Calculated properties

HSE06, on the structure from r2SCAN, of the electrons alone, at long wavelengths predicts that columbite CaNb₂O₆ has a HSE06-calculated refractive-index anisotropy Δn of 0.102 and a n (HSE06) of 2.030. Experiment gives it a refractive index of 2.07 (fersmite, single crystal, least principal value).
HSE06, on the structure from r2SCAN+rVV10, of the electrons alone, at long wavelengths gives orthorhombic RhPS (#29) a HSE06-calculated refractive-index anisotropy Δn of 0.031 and a n (HSE06) of 3.666.